Calculated properties

wurtzite GaN (space group No. 186), Ca_{Ga}-Ge_{Ga} pair, ground-state configuration in each charge state
functional: hybrid DFT (HSE06)
remark: not checked against measurements
relaxation volume at charge +1, Fermi level at the top of the valence band: 10.2 Å3
relaxation volume (charge state +1, electron reservoir at the CBM): 16.3 Å3
change in formation energy per unit tensile biaxial strain in the (001) plane for charge state +1 with the Fermi level at the valence band maximum: -236 meV/%
rate of change of the formation energy with uniaxial-stress tensile strain along [100], q = +1, Fermi energy at the valence band edge, lowest value over orientations: -82 meV/%
max. dE_f/dε over orientations (uniaxial stress ∥ [100], tensile ε > 0, q = +1, E_F = E_VBM): -76 meV/%

w-AlN, S_{N}-Ti_{Al} pair, ground-state configuration in each charge state
functional: DD-r²SCAN
remark: the pair may not be bound; not checked against measurements
relaxation volume at charge +2, Fermi level at the top of the valence band: 14.6 Å3
relaxation volume (charge state +2, electron reservoir at the CBM): 28.6 Å3
change in formation energy per unit tensile biaxial strain in the (001) plane for charge state +2 with the Fermi level at the valence band maximum: -194 meV/%
formation energy change per unit tensile strain under [100] uniaxial stress, q = +2, E_F at the valence band maximum: -69 meV/%

beta-Ga2O3 (space group No. 12), C_{O}-Ga_{i} pair, ground-state configuration in each charge state
functional: DD-r²SCAN
remark: not checked against measurements
relaxation volume at charge +1, Fermi level at the top of the valence band: 20.9 Å3
relaxation volume (charge state +1, electron reservoir at the CBM): 28.1 Å3
change in formation energy per unit tensile biaxial strain in the (001) plane for charge state +1 with the Fermi level at the valence band maximum: -312 meV/%
formation energy change per unit tensile strain under [100] uniaxial stress, q = +1, E_F at the valence band maximum: -151 meV/%

4H-SiC (space group No. 186), Sc_{Si}-Si_{C} pair, ground-state configuration in each charge state
functional: hybrid DFT (HSE06)
remark: not checked against measurements
relaxation volume at charge +3, Fermi level at the top of the valence band: 10.6 Å3
relaxation volume (charge state +3, electron reservoir at the CBM): 11.7 Å3
change in formation energy per unit tensile biaxial strain in the (001) plane for charge state +3 with the Fermi level at the valence band maximum: -238 meV/%
rate of change of the formation energy with uniaxial-stress tensile strain along [100], q = +3, Fermi energy at the valence band edge, lowest value over orientations: -157 meV/%
max. dE_f/dε over orientations (uniaxial stress ∥ [100], tensile ε > 0, q = +3, E_F = E_VBM): 31 meV/%

θ-Al2O3 (space group C2/m), Ga on Al's site next to N on O's site, in its lowest form at each charge
functional: hybrid DFT (HSE06)
remark: not checked against measurements
V_rel (q = 0): 4.9 Å3

Ru2Si (space group No. 62), one extra Ru atom, Si-site kick-out, with the displaced Si kept in the cell
functional: DFT (r2SCAN)
remark: may depend on the cell's size
Ω_rel (supercell size: 192 sites): 20.9 Å3
nearest defect atom–Si distance: 2.44 angstrom
Bader net charge of the ruthenium atom forming the defect: 0.01 e

hexagonal La2O3, Ge_{La}-Hf_{La} pair, ground-state configuration in each charge state
functional: DD-r²SCAN
remark: not checked against measurements
relaxation volume at charge +2, Fermi level at the top of the valence band: -6.6 Å3
relaxation volume (charge state +2, electron reservoir at the CBM): -5.7 Å3
change in formation energy per unit tensile biaxial strain in the (001) plane for charge state +2 with the Fermi level at the valence band maximum: 418 meV/%
rate of change of the formation energy with uniaxial-stress tensile strain along [100], q = +2, Fermi energy at the valence band edge, lowest value over orientations: 79 meV/%
max. dE_f/dε over orientations (uniaxial stress ∥ [100], tensile ε > 0, q = +2, E_F = E_VBM): 81 meV/%

monoclinic ZrO2, Y_{Zr}-Y_{Zr} pair, ground-state configuration in each charge state
functional: DFT (r2SCAN)
remark: not checked against measurements
V_rel (q = 0): 12.2 Å3
dE_f/dε for biaxial strain in the (001) plane, tension positive, q = 0: -257 meV/%
strain derivative of the defect formation energy under uniaxial tension along [100], charge state 0: -106 meV/%

zinc-blende GaAs (space group F-43m), Sn on Ga's site next to a vacancy of Ga, in its lowest form at each charge
functional: DFT (r2SCAN)
relaxation volume at charge -1, Fermi level at the top of the valence band: -4.7 Å3
relaxation volume (charge state -1, electron reservoir at the CBM): -22.4 Å3
min. slope of formation energy vs. (001) biaxial tensile strain across orientational variants of the defect, q = -1, E_F = VBM: 8 meV/%
biaxial strain coefficient of the defect formation energy ((001) plane, tensile positive), highest value over all orientations, charge state -1, Fermi energy at the valence-band edge: 39 meV/%
rate of change of the formation energy with uniaxial-stress tensile strain along [110], q = -1, Fermi energy at the valence band edge, lowest value over orientations: -15 meV/%
max. dE_f/dε over orientations (uniaxial stress ∥ [110], tensile ε > 0, q = -1, E_F = E_VBM): 42 meV/%

diamond cubic Si (space group No. 227), Ga_{Si}-Cr_{i} pair, ground-state configuration in each charge state
functional: DD-r²SCAN
relaxation volume at charge +1, Fermi level at the top of the valence band: 10.4 Å3
relaxation volume (charge state +1, electron reservoir at the CBM): 7.7 Å3
min. slope of formation energy vs. (001) biaxial tensile strain across orientational variants of the defect, q = +1, E_F = VBM: -101 meV/%
biaxial strain coefficient of the defect formation energy ((001) plane, tensile positive), highest value over all orientations, charge state +1, Fermi energy at the valence-band edge: -42 meV/%
rate of change of the formation energy with uniaxial-stress tensile strain along [110], q = +1, Fermi energy at the valence band edge, lowest value over orientations: -54 meV/%
max. dE_f/dε over orientations (uniaxial stress ∥ [110], tensile ε > 0, q = +1, E_F = E_VBM): -4 meV/%

α-quartz SiO2, C_{Si}-S_{O} pair, ground-state configuration in each charge state
functional: DD-r²SCAN
remark: not checked against measurements
relaxation volume at charge +1, Fermi level at the top of the valence band: -1.0 Å3
relaxation volume (charge state +1, electron reservoir at the CBM): 19.6 Å3

VSi2 (space group No. 180), carbon hopping between interstitial positions, at the energy maximum along the (001) in-plane migration path, 2 Si and 2 V around C
functional: DFT (r2SCAN)
remark: rough, from a coarse k-mesh
relaxation volume: 12.1 Å3

zinc-blende InP (space group F-43m), C on P's site next to a vacancy of P, in its lowest form at each charge
functional: hybrid DFT (HSE06)
relaxation volume at charge +2, Fermi level at the top of the valence band: 3.0 Å3
relaxation volume (charge state +2, electron reservoir at the CBM): 31.4 Å3
min. slope of formation energy vs. (001) biaxial tensile strain across orientational variants of the defect, q = +2, E_F = VBM: -31 meV/%
biaxial strain coefficient of the defect formation energy ((001) plane, tensile positive), highest value over all orientations, charge state +2, Fermi energy at the valence-band edge: -3 meV/%
rate of change of the formation energy with uniaxial-stress tensile strain along [110], q = +2, Fermi energy at the valence band edge, lowest value over orientations: -28 meV/%
max. dE_f/dε over orientations (uniaxial stress ∥ [110], tensile ε > 0, q = +2, E_F = E_VBM): -1 meV/%

BN (space group F-43m), interstitial Zn, in the lowest form on its migration path
functional: DD-r²SCAN
remark: not checked against measurements
V_rel (q = 0): 20.6 Å3

monoclinic HfO2 (space group P21/c), In on Hf's site next to Mg on Hf's site, in its lowest form at each charge
functional: DD-r²SCAN
remark: the pair may not be bound; not checked against measurements
relaxation volume at charge -3, Fermi level at the top of the valence band: 8.2 Å3
relaxation volume (charge state -3, electron reservoir at the CBM): 4.5 Å3
change in formation energy per unit tensile biaxial strain in the (001) plane for charge state -3 with the Fermi level at the valence band maximum: -130 meV/%
formation energy change per unit tensile strain under [100] uniaxial stress, q = -3, E_F at the valence band maximum: -164 meV/%

Os2Al3 (space group No. 139), N_{i}-v_{Al} pair, vacancy at the 2a Wyckoff position of Al
functional: DFT (r2SCAN)
remark: only metastable, as the same atoms are lower as a pair
Ω_rel (supercell size: 245 sites): 0.2 Å3
nearest defect atom–Al distance: 1.89 angstrom
separation between the N defect and the vacancy center: 1.56 angstrom
Bader net charge of the nitrogen atom forming the defect: -1.45 e

bixbyite In2O3 (space group No. 206), C_{O}-Ga_{In} pair, ground-state configuration in each charge state
functional: hybrid DFT (HSE06)
remark: an unsure charge correction; not checked against measurements
relaxation volume at charge +4, Fermi level at the top of the valence band: 17.6 Å3
relaxation volume (charge state +4, electron reservoir at the CBM): 41.3 Å3

CuAu-I ordered In0.5Ga0.5As (space group No. 115), Ir_{Ga}, chemically ordered alloy, most stable configuration at every charge state
functional: hybrid DFT (HSE06)
remark: not checked against measurements
relaxation volume at charge +2, Fermi level at the top of the valence band: 0.6 Å3
relaxation volume (charge state +2, electron reservoir at the CBM): 33.9 Å3
change in formation energy per unit tensile biaxial strain in the (001) plane for charge state +2 with the Fermi level at the valence band maximum: -63 meV/%
slope of defect formation energy vs. tensile strain, uniaxial stress loading along tetragonal [100], charge +2, Fermi level at VBM: -31 meV/%

C-type Y2O3, Sc_{Y}, ground-state configuration in each charge state
functional: DD-r²SCAN
remark: not checked against measurements
relaxation volume at charge -1, Fermi level at the top of the valence band: -4.5 Å3
relaxation volume (charge state -1, electron reservoir at the CBM): -9.2 Å3

ZrB2 (space group P6/mmm), O trapped at a vacancy of Zr, O next to 2 B
functional: DFT (r2SCAN)
remark: rough, from a coarse k-mesh
relaxation volume: 1.2 Å3

Nb (space group No. 229), In_{Nb}-v_{Nb} pair, in the lowest-energy configuration along its migration path
functional: DFT (r2SCAN)
remark: a rival form or path lies close; the same calculation in PBEsol missed its lab check
relaxation volume: -4.8 Å3

ordered Hf0.5Zr0.5O2 (space group No. 7), Al_{Zr}-La_{Zr} pair, chemically ordered alloy, most stable configuration at every charge state
functional: DFT (r2SCAN)
remark: not checked against measurements
relaxation volume at charge -2, Fermi level at the top of the valence band: 9.0 Å3
relaxation volume (charge state -2, electron reservoir at the CBM): 4.8 Å3
change in formation energy per unit tensile biaxial strain in the (001) plane for charge state -2 with the Fermi level at the valence band maximum: -132 meV/%
formation energy change per unit tensile strain under [100] uniaxial stress, q = -2, E_F at the valence band maximum: 6 meV/%

zinc-blende GaP (space group No. 216), Si_{Ga}-v_{Ga} pair, ground-state configuration in each charge state
functional: DFT (r2SCAN)
remark: the spin is unsure; not checked against measurements
V_rel (q = 0): -13.3 Å3
minimum dE_f/dε over defect orientations for biaxial tensile strain in the (001) plane, charge state 0: 50 meV/%
largest (most positive or least negative) strain derivative of the formation energy among defect orientations, (001) biaxial tension, q = 0: 101 meV/%
lowest slope of formation energy vs. tensile strain among defect orientations, uniaxial stress along [110], charge 0: -8 meV/%
strain sensitivity of the defect formation energy under [110] uniaxial tensile stress, signed maximum over orientations (q = 0): 66 meV/%

cubic BAs (space group F-43m), interstitial Pt, in the lowest form on its migration path
functional: DFT-PBEsol
remark: not checked against measurements
V_rel (q = 0): 23.1 Å3

diamond (C), O_{C}-v_{C} pair, ground-state configuration in each charge state
functional: DD-r²SCAN
V_rel (q = 0): 0.5 Å3
dE_f/dε for biaxial strain in the (001) plane, tension positive, q = 0: -26 meV/%
lowest slope of formation energy vs. tensile strain among defect orientations, uniaxial stress along [110], charge 0: -40 meV/%
strain sensitivity of the defect formation energy under [110] uniaxial tensile stress, signed maximum over orientations (q = 0): 14 meV/%

wurtzite ZnO, N_{O}-Li_{i} pair, ground-state configuration in each charge state
functional: DFT (r2SCAN)
remark: not checked against measurements
relaxation volume at charge +1, Fermi level at the top of the valence band: 6.4 Å3
relaxation volume (charge state +1, electron reservoir at the CBM): 8.0 Å3
change in formation energy per unit tensile biaxial strain in the (001) plane for charge state +1 with the Fermi level at the valence band maximum: -49 meV/%
rate of change of the formation energy with uniaxial-stress tensile strain along [100], q = +1, Fermi energy at the valence band edge, lowest value over orientations: -31 meV/%
max. dE_f/dε over orientations (uniaxial stress ∥ [100], tensile ε > 0, q = +1, E_F = E_VBM): -4 meV/%

AuAl2 (space group No. 225), He_{i}, energetically preferred site, He with 8 Al and 6 Au neighbors
functional: DFT (r2SCAN)
remark: rough, from a coarse k-mesh
relaxation volume: 3.3 Å3

ZrSiO4 (space group No. 141), Y_{Zr}-Y_{Zr} pair, ground-state configuration in each charge state
functional: DD-r²SCAN
remark: the pair may not be bound; not checked against measurements
relaxation volume at charge -2, Fermi level at the top of the valence band: 17.4 Å3
relaxation volume (charge state -2, electron reservoir at the CBM): 8.8 Å3
change in formation energy per unit tensile biaxial strain in the (001) plane for charge state -2 with the Fermi level at the valence band maximum: -319 meV/%
formation energy change per unit tensile strain under [100] uniaxial stress, q = -2, E_F at the valence band maximum: -152 meV/%

rutile SnO2, Ir_{Sn}, ground-state configuration in each charge state
functional: DFT (r2SCAN)
remark: not checked against measurements
relaxation volume at charge +1, Fermi level at the top of the valence band: -4.9 Å3
relaxation volume (charge state +1, electron reservoir at the CBM): 3.7 Å3

rock-salt MgO, Sc_{Mg}-v_{Mg} pair, ground-state configuration in each charge state
functional: DFT (r2SCAN)
remark: not checked against measurements
relaxation volume at charge -1, Fermi level at the top of the valence band: 5.3 Å3
relaxation volume (charge state -1, electron reservoir at the CBM): -4.5 Å3
min. slope of formation energy vs. (001) biaxial tensile strain across orientational variants of the defect, q = -1, E_F = VBM: -82 meV/%
biaxial strain coefficient of the defect formation energy ((001) plane, tensile positive), highest value over all orientations, charge state -1, Fermi energy at the valence-band edge: -65 meV/%
rate of change of the formation energy with uniaxial-stress tensile strain along [110], q = -1, Fermi energy at the valence band edge, lowest value over orientations: -39 meV/%
max. dE_f/dε over orientations (uniaxial stress ∥ [110], tensile ε > 0, q = -1, E_F = E_VBM): -26 meV/%

NiSi (space group No. 62), V_Ni–Br complex, 5 Ni and 3 Si around Br, with one Si hop giving V_Si + Si_Ni
functional: DFT (r2SCAN)
remark: rough, from a coarse k-mesh
relaxation volume: 16.2 Å3

Pt (space group Fm-3m), interstitial Ar, most stable site, Ar takes a site of Pt and pushes that atom out, Ar next to 13 Pt, host Pt displaced off the lattice sites
functional: DFT (r2SCAN)
remark: run without spin, though r2SCAN would give the crystal moments; rough, from a coarse k-mesh
relaxation volume: 39.1 Å3